* InGaZnO₄ in the amorphous state, O atom (of those within 4 Å) whose 1s level changes most at an O vacancy (charge 0): r2SCAN with a full core hole (remark: such values missed their lab check; a learned potential made the glass; some sites may ionize in a larger cell; some sites include a lasting rearrangement of the glass) shift of the onset of the O K-edge absorption (relative to the same atom without the defect, mean over the 3 sites where it's bonded to 2 In and 2 Zn) -0.11 eV, shift of the onset of the O K-edge absorption (relative to the same atom without the defect, mean over the 3 sites where it's bonded to 3 In and 1 Ga) -0.42 eV, shift of the onset of the O K-edge absorption (relative to the same atom without the defect, mean over the 4 sites where it's bonded to 1 In and 2 Ga) -0.67 eV, shift of the onset of the O K-edge absorption (relative to the same atom without the defect, mean over the 7 sites where it's bonded to 1 In, 1 Ga and 1 Zn) -0.28 eV, shift of the onset of the O K-edge absorption (relative to the same atom without the defect, mean over the 5 sites where it's bonded to 1 In, 1 Ga and 2 Zn) -0.12 eV, shift of the onset of the O K-edge absorption (relative to the same atom without the defect, mean over the 4 sites where it's bonded to 1 In and 3 Zn) -0.19 eV